Computed values

formula & space group & system & method & remark & result & measured \\
\hline
skutterudite FeSb3 & - & Bi_Sb, 1/24 substitution & r²SCAN & - & density of states within about 0.4 eV of the Fermi level 0.475 states/eV per atom; spin polarisation near the Fermi level -80.58 %; net spin moment of the cell 7.981 μB; largest spin moment on one atom 1.240 μB & - \\
monoclinic TaSi3C2Ge2 & #8 & Al_Si (site 1 of 3), 1/9 substitution & r²SCAN & - & density of states within about 0.4 eV of the Fermi level 0.194 states/eV per atom & - \\
monoclinic ordered Hf0.5Ti0.5N & #10 & V_N^× (site 1 of 4), supercell of 24 atoms & PBE & - & density of states within about 0.4 eV of the Fermi level 0.434 states/eV per atom & - \\
rhombohedral TiTa3C3 & #160 & Nb_Ta (site 1 of 3), 1/12 substitution & PBEsol & - & density of states within about 0.4 eV of the Fermi level 0.420 states/eV per atom & - \\
trigonal TaWS3Se & #156 & Sb_S (site 2 of 3), 1/12 substitution & PBE+D3(BJ) & doubtful & density of states within about 0.4 eV of the Fermi level 0.470 states/eV per atom & - \\
trigonal NbWS3Te & #156 & - & r²SCAN & doubtful & density of states within about 0.4 eV of the Fermi level 0.461 states/eV per atom & - \\
face-centered cubic Ir & - & - & r²SCAN & - & density of states within about 0.4 eV of the Fermi level 0.923 states/eV per atom; shear modulus (Hill average) 237.0 GPa; Young's modulus (Hill average) 588.7 GPa; elastic constant C11 638.4 GPa; elastic constant C12 251.0 GPa; elastic constant C44 271.2 GPa & shear modulus = 220.6 GPa, Young's modulus = 515 GPa (fcc), C11 = 600 GPa (single crystal, 294 K), C12 = 242 GPa (single crystal, 300 K), C44 = 262 GPa (fcc) \\
Ti4C3N & R-3m & - & PBEsol & - & density of states within about 0.4 eV of the Fermi level 0.214 states/eV per atom & - \\
hexagonal NbMoS2Se2 & #187 & - & TPSS & - & density of states within about 0.4 eV of the Fermi level 0.494 states/eV per atom & - \\
cubic Pd & #225 & Ag_Pd, 1/27 substitution & vdW-DF-cx & - & density of states within about 0.4 eV of the Fermi level 1.749 states/eV per atom & - \\
cubic CdO & #225 & - & PBE & - & density of states within about 0.4 eV of the Fermi level 0.045 states/eV per atom & - \\
HfZrTiN3 & P3m1 & C substituting for N (next to 3 Hf and 3 Ti), 1 in 12 & PBE+rVV10L+U & - & density of states within about 0.4 eV of the Fermi level 0.322 states/eV per atom & - \\
monoclinic ordered Sn2.5Ge0.5C2 & #8 & - & LDA & - & density of states within about 0.4 eV of the Fermi level 0.173 states/eV per atom & - \\
Y5Si3 & P63/mcm & Bi substituting for Si, 8.33% Bi & AM05 & - & density of states within about 0.4 eV of the Fermi level 0.685 states/eV per atom & - \\
cubic Ru3RhAl4 & #229 & - & r2SCAN+rVV10 & - & density of states within about 0.4 eV of the Fermi level 0.622 states/eV per atom & - \\
tetragonal ordered Ba0.5Sr0.5LaCuBO5 & #75 & - & r²SCAN & - & density of states within about 0.4 eV of the Fermi level 0.097 states/eV per atom; energy of mixing from BaLaCuBO5 and SrLaCuBO5 in the P4bm structure 1.737 meV/atom & - \\